Computed values

| Crystal | Space group | Case | Theory | Remark | Result |
|---|---|---|---|---|---|
| BaPbTiSnO6 | Pmmm, No. 47 | - | WC | doubtful: it includes the strain energy of another functional's geometry | energy of mixing ΔE_mix (reference states: Ba2TiSnO6 and Pb2TiSnO6, both in space group P4/mmm) 0.428 meV per atom |
| HfZr2TaN4 | P3m1, No. 156 | neutral N-site vacancy (next to 3 Hf and 3 Zr), simulation box of 32 atoms | PBEsol | - | average DOS within approximately ±0.4 eV of the Fermi level 0.327 states/eV per atom |
| Ta8VMo3 | I4mm | - | r2SCAN | - | average volume per atom 17.0 Å^3/atom |
| AgBS2 | - | (100) film, about 13 Å thick (on the ordered crystal's own axes), with Se for the outermost S | HISS | - | calculated minimum direct band gap 2.678 eV |
| Sn3Pb | I-42d, No. 122 | - | r2SCAN | - | average volume per atom 29.0 Å^3/atom |
| Pd7AlGe2(100) surface | I4/mmm, No. 139 | film 8.0 angstroms in thickness | HISS | doubtful: it includes the strain energy of another functional's geometry | surface energy σ 1.25 J m⁻² |
| CuIrS2 | - | (11-20) film, ~14 Å thick, indexed on the ordered crystal's axes, outermost Ir replaced by Ru | BLYP | - | calculated bandgap 0.00 eV |
| PtAgF6 | P-31c | - | LDA | - | average DOS within approximately ±0.4 eV of the Fermi level 0.776 states/eV per atom |
| TiCoGeSi(100) surface | Pmn2_1, No. 31 | film 3.8 angstroms in thickness | r2SCAN+rVV10 | doubtful: it includes the strain energy of another functional's geometry | surface energy σ 1.70 J m⁻² |
| InCrFBr2 | P4/mmm, No. 123 | - | HSE06 | - | maximum site-projected spin moment 3.298 Bohr magnetons |
| Fe2Pd3Pt3 | Fmmm, No. 69 | - | r2SCAN | not the ground state | ΔEf -0.24 eV per atom |
| Nb2Mn3Al | P63/mmc | - | PBEsol | - | average volume per atom 13.3 Å^3/atom |
| BaLaAlS4 | P2_1/m, No. 11 | Zr on the La site, 1 out of 4 | HISS | - | calculated widest gap in the density of states around EF 1.663 eV; calculated HOMO-LUMO gap 1.323 eV; M_tot per cell 1 Bohr magnetons; maximum site-projected spin moment 0.625 Bohr magnetons |
| MgZn3O4 | Cmcm, No. 63 | Cu on the Mg site, 1 out of 4 | PBEsol | - | calculated HOMO-LUMO gap 0.000 eV |
| V12MoWMn2 | I4/mmm, No. 139 | - | PET-OMat-S (machine-learned potential) | - | bulk modulus K 198 GPa |
| IrNi5 | P-62m | - | PBEsol | - | cell parameter a 4.333 Å; unit-cell parameter c 4.105 Å; D_calc 12.08 g cm⁻³; mean nearest-neighbour distance 2.496 Å; minimum atomic pair distance r_min 2.491 Å |
| V5Cr4Ni | P4/mmm | (101) surface, 11.3 Å film | HISS | - | average DOS within approximately ±0.2 eV of the Fermi level 0.531 states/eV per atom |
| NbRhPtCu | I-4m2 | (100) surface, 3.9 Å film | vdW-DF3-opt1 | doubtful: it includes the strain energy of another functional's geometry | surface energy σ 2.65 J m⁻² |
| SnGe4Si(100) surface | I-4m2, No. 119 | H-terminated 4.1 Å slab | MS1 | doubtful: it includes the strain energy of another functional's geometry | surface energy γ relative to the bulk crystal and gas-phase H2 0.158 J m⁻² |
| HfSnS3Se | P3m1 | - | HSE06+D3(BJ) | - | calculated widest gap in the density of states around EF 1.194 eV; calculated HOMO-LUMO gap 1.194 eV |
| ZrAuGa | P6_3mc, No. 186 | - | PBEsol | - | elastic constant C33 185.1 GPa; elastic constant C44 76.89 GPa; isotropic Poisson ratio (VRH) 0.284; isotropic aggregate VP 4.571 km s⁻¹; transverse sound velocity vt of the polycrystalline aggregate 2.509 km s⁻¹; Debye temperature ΘD from the average sound velocity 317.1 K |
| Cs2Y2S3Te(11-20) surface | P3m1, No. 156 | film 8.3 angstroms in thickness | PBEsol | - | electron affinity χ 2.06 eV |
| In14SnAs11Sb2 | P1 | - | HSE06 | - | calculated HOMO-LUMO gap 0.000 eV |
| BaCa2MgSn2O8 | P-3 | - | rigid-ion Morse (force field) | - | maximum zone-centre vibrational frequency of the computational cell 810.1 1/cm |